Simulation summary

Crystal, Case, Method, Remark, Direct multiphonon capture cross-section at 300 K (hole capture at charge -1) [cm²]
monoclinic HfO₂, "C in an interstitial position, net spin 0 μB at charge 0 and 1 μB at charge -1, in a metastable form at charge -1", r2SCAN + one-dimensional multiphonon theory with HSE06 coupling, "a lower electronic state was found; one charge is never the lowest (negative U); the host also self-traps holes; other routes probably dominate; such values missed their lab check badly, and real capture can be far faster", 1.7e-21